First-principles data

| Crystal | Case | Method | Remark | Bader charge of the reacting O atom at the transition state [e] | Bader charge of the reacting H atom at the transition state [e] | Bader charge of the reacting W atom at the transition state [e] | Bader charge of the reacting Cl atom at the transition state [e] |
|---|---|---|---|---|---|---|---|
| amorphous SiO2 surface bearing 4.1 OH groups per nm² | reaction O-H* + O-WCl5* → (O)2WCl4* + HCl (later ligand exchange; following O-H* + WCl6 → O-WCl5* + HCl; the grafted W is bonded to one O of the surface), surface supercell of 1.45 nm² | r²SCAN+rVV10 | one patch of a glass that a learned potential made | -1.45 | 0.60 | 2.69 | -0.64 |